DFT results

calcium gallate (space group P2_1/m, monoclinic), in the unit cell of CaAl2O4; r2SCAN; mean distance to the nearest neighbour 1.959 Å; mean distance from the Ga site to its 6 nearest neighbours 1.949 Å
open-framework silicon (Si24), shear strain of +3.38% between the [010] and [001] directions; HSE06; mean distance to the nearest neighbour 2.340 Å; shortest distance from Si to its first shell of neighbours 2.332 Å; longest distance from Si to its first shell of neighbours 2.390 Å